DFT results

- rhombohedral La8AsP3Se4 (R-3m): r2SCAN+rVV10 real part ε1 of the complex permittivity for 633 nm light 4.8, imaginary permittivity ε″ at 633 nm 0.97
- monoclinic Ag2I2Cl5 (C2/m): r2SCAN+rVV10 CIE 1976 lightness 51, CIE 1976 a* coordinate 4, CIELAB b* 4, CIE 1976 a,b chroma 6
- MgCd2NpO6 (P21/c): HSE06 theoretical band gap 3.62 eV
- tetragonal ScRhPtSn (I-4m2): r2SCAN first-neighbor distance r(Rh–Sn) 2.84 Å, first-neighbor distance r(Sc–Pt) 2.84 Å, first-neighbor distance r(Sc–Rh) 2.84 Å